crystal  symmetry  system  theory  remark  result
trigonal Pt₂Al₃  P-3m1  O at a vacancy of Pt near Pt on Al's site, replacing one 1a Al atom  r2SCAN  not checked against measurements  formation energy relative to that of interstitial O next to a vacancy of Al, vacancy on the 1a Al site -0.59 eV
amorphous indium gallium zinc oxide with an atomic ratio of In:Ga:Zn = 1:4:1  -  Ga atom (bonded to 4 O; 3.58 Å from the defect) at an O vacancy (charge +2; the missing O was bonded to 2 Ga and 1 Zn; nearest metals Ga at 2.1 Å, Ga at 2.4 Å, Ga at 2.8 Å, Ga at 3.0 Å and Zn at 3.2 Å)  HSE06 on r²SCAN geometries  such values missed their lab check; a learned potential made the glass  quadrupole coupling C_Q of ⁷¹Ga 17.6 MHz